Calculations on W segregated at the Σ7 (321)[1̄11] symmetric tilt grain boundary in fcc Cu (substituting on the most compressed Cu site, one solute atom per 0.96 nm²) with r2SCAN (remark: this method missed its lab check) yield a segregation energy from substitutional solution in bulk copper (negative when the solute is bound) of 0.37 eV.